formula & functional & remark & valence offset (film less substrate) [eV] & conduction offset (film less substrate) [eV] \\
\hline
AlP(100) on top of CuCl(100), fit 2 & r²SCAN+rVV10 with HSE06 band edges & this method missed its lab check & -0.36 & -0.45 \\